PBEsol on r²SCAN geometries predicts that Li_Sc in cubic Al3Sc [Pm-3m, No. 221] (remark: not checked against measurements) has a solution energy of Li relative to bulk Li and bulk Sc of 1.66 eV. PBE0-D3(BJ) on r²SCAN+rVV10 geometries gives one triplet O2 molecule in amorphous SiCN:H dielectric whose H atomic fraction is 21% (represented by Si46N32C26H28) (at one cell's lowest site, centred 2.15 Å from the nearest atom of the undisturbed glass, closest contact O to H 2.10 Å) (remark: not checked against measurements; the glass is a bond-switching model; the search can miss sites where the gas takes an electron or reacts; for the intact gas, which may also react with the glass) an E_sol (vs. free gas, < 0 if bound) of 0.14 eV. optB86b-vdW on r²SCAN geometries gives Mo_Ti in hexagonal Ti2AlN [P63/mmc, No. 194] (remark: not checked against measurements) a solution energy of Mo relative to bulk Mo and bulk Ti of 1.57 eV. RPBE on r²SCAN geometries predicts that Na_Ti in tetragonal TiAl3 [I4/mmm, No. 139] (remark: not checked against measurements) has a solution energy of Na relative to bulk Na and bulk Ti of 2.85 eV. rev-vdW-DF2 on r²SCAN+rVV10 geometries predicts that one HF molecule in organosilicate glass (SiCOH) with two methyl groups to three Si (modelled as Si27C18O45H54) (at one cell's lowest site, centred 1.47 Å from the nearest atom of the undisturbed glass, closest contact H to O 1.62 Å) (remark: not checked against measurements; the glass is a bond-switching model) has an E_sol (vs. free gas, < 0 if bound) of -0.52 eV. r²SCAN+rVV10 predicts that one Kr atom in a-SiO2 (at one cell's lowest site, centred 3.57 Å from the nearest atom of the undisturbed glass, closest contact Kr to O 3.58 Å) (remark: not checked against measurements; a learned potential made the glass) has an E_sol (vs. free gas, < 0 if bound) of -0.29 eV and a zero-point vibrational energy (ZPVE) correction to the solution energy of 0.00 eV. HSE06 on r²SCAN geometries gives an additional ruthenium atom in the amorphous TiO2 matrix (charge 0, mean over cells' lowest sites) (remark: not checked against measurements; a learned potential made the glass) a dissolution energy with respect to a free Ru atom of -3.18 eV. PBEsol on r²SCAN geometries gives Zn on Si's site in TiSi2 [Fddd] (rich limits set by the pure elements or spontaneous vacancies, ignoring other compounds) (remark: not checked against measurements) a defect formation energy of dissolved Zn, Ti-rich chemical potentials, bulk Zn reference of 0.30 eV and a defect formation energy of dissolved Zn, Si-rich chemical potentials, bulk Zn reference of 1.30 eV. PBE0-D3(BJ) on r²SCAN+rVV10 geometries predicts that one N2 molecule in sp²-bonded a-BN (at one cell's lowest site, centred 3.13 Å from the nearest atom of the undisturbed glass, closest contact N to B 2.97 Å) (remark: not checked against measurements; the glass is a bond-switching model; for the intact gas, which may also react with the glass) has an E_sol (vs. free gas, < 0 if bound) of -0.24 eV. RPBE on r²SCAN geometries gives an extra Rh atom in amorphous Ti47N33O20 (relaxed from the largest voids, mean over sites) (remark: not checked against measurements; a learned potential made the glass; the glass settled further at some sites) an incorporation energy with respect to bulk Rh of 1.27 eV. RPBE on rescaled r²SCAN geometries predicts that one F atom captured by the Ru monovacancy in cubic RuAl [Pm-3m, No. 221] (F next to 2 Al and 2 Ru, including the vacancy's formation, F taken from F2 gas, removed Ru referred to the pure element) (remark: not checked against measurements) has a solution energy without ZPE correction of 0.03 eV and a ZPE-corrected solution energy (ZPE from r2SCAN) of 0.04 eV. PBEsol on r²SCAN geometries gives an extra Cu atom in amorphous SiO2 with one OH group to six Si (charge +2, Fermi level at mid-gap, mean over cells' lowest sites) (remark: not checked against measurements; the glass is a bond-switching model) an incorporation energy with respect to bulk Cu of 4.49 eV and a dissolution energy with respect to a free Cu atom of 0.41 eV. RPBE on r²SCAN geometries gives Cu_i in cubic NbC [Fm-3m, No. 225] (remark: not checked against measurements; the ideal crystal is unstable in this method) an E_sol(Cu) vs. bulk Cu of 5.53 eV. r2SCAN meta-GGA gives Al_Ta in tetragonal Ta4N3 [I4/mmm, No. 139] (an ordered alloy, the lowest of the inequivalent sites) (remark: not checked against measurements) a solution energy of Al relative to bulk Al and bulk Ta of 0.78 eV. optB86b-vdW on r²SCAN geometries predicts that Ag_W in trigonal W2C [P-31m, No. 162] (remark: not checked against measurements) has a solution energy of Ag relative to bulk Ag and bulk W of 2.46 eV. optB86b-vdW on r²SCAN geometries predicts that Al_Ti in hexagonal Ti3SiC2 [P63/mmc, No. 194] (the lowest of the inequivalent sites) (remark: not checked against measurements) has a solution energy of Al relative to bulk Al and bulk Ti of 2.27 eV. r2SCAN meta-GGA gives a single Bi atom inserted into an amorphous SiCN:H network with 39 at.% H (charge +3, Fermi level at mid-gap, mean over cells' lowest sites) (remark: not checked against measurements; the glass is a bond-switching model; the glass settled further in some cells) an incorporation energy with respect to bulk Bi of 7.00 eV and a dissolution energy with respect to a free Bi atom of 4.72 eV. r²SCAN on r²SCAN+rVV10 geometries predicts that one H2 molecule in BSG oxide with a 4:15 B-to-Si atomic ratio (simulation cell Si30B8O72) (at one cell's lowest site, centred 2.98 Å from the nearest atom of the undisturbed glass, closest contact H to O 2.68 Å) (remark: not checked against measurements; the glass is a bond-switching model) has an E_sol (vs. free gas, < 0 if bound) of -0.04 eV. PBEsol on r²SCAN geometries predicts that Au_Ti in cubic TiN [Fm-3m, No. 225] (remark: not checked against measurements) has a solution energy of Au relative to bulk Au and bulk Ti of 8.51 eV. r2SCAN meta-GGA predicts that an additional lithium atom in the amorphous Ta36Si14N50 matrix (relaxed from the largest voids, mean over sites) (remark: not checked against measurements; a learned potential made the glass; the glass settled further at some sites) has an incorporation energy with respect to bulk Li of -1.14 eV. RPBE on r²SCAN geometries gives an extra Cu atom in amorphous Ti47N33O20 (relaxed from the largest voids, mean over sites) (remark: not checked against measurements; a learned potential made the glass; the glass settled further at some sites) an incorporation energy with respect to bulk Cu of 1.78 eV. r²SCAN+rVV10 predicts that one Ne atom in hydrogenated amorphous silicon carbonitride (SiCN:H) with 39% H (modelled as Si36N22C28H54) (at one cell's lowest site, centred 2.67 Å from the nearest atom of the undisturbed glass, closest contact Ne to H 2.67 Å) (remark: not checked against measurements; the glass is a bond-switching model) has an E_sol (vs. free gas, < 0 if bound) of -0.13 eV and a zero-point vibrational energy (ZPVE) correction to the solution energy of 0.01 eV. optB86b-vdW on r²SCAN geometries gives Si_i in trigonal Nb2N [P-31m, No. 162] (remark: not checked against measurements; a lower, disordered structure isn't counted; it pushes an atom of N off its site) an E_sol(Si) vs. bulk Si of 3.24 eV. optB86b-vdW on r²SCAN geometries predicts that Ni_B in hexagonal TiB2 [P6/mmm, No. 191] (remark: not checked against measurements; may not be converged with the cell's size) has a solution energy of Ni relative to bulk Ni and bulk B of 3.01 eV.